DFT results

| Compound | Space group | Theory | Electron effective mass [m_e] |
|---|---|---|---|
| rhombohedral KSc3Cr2O8(OH)6 | R-3m | r2SCAN | 12.00 |